Computed values

At the r²SCAN level, Re solute in orthorhombic iridium monosilicide (Pnma) (element-rich limits at μi = μi(pure element) or where a vacancy formation energy reaches zero, other compounds neglected) (remark: this method missed its lab check) shows an equilibrium activation energy of diffusion by Ir vacancies, from its most stable site (Ir-rich) of 4.77 eV and an equilibrium activation energy of diffusion by Ir vacancies, from its most stable site (Si-rich) of 3.31 eV.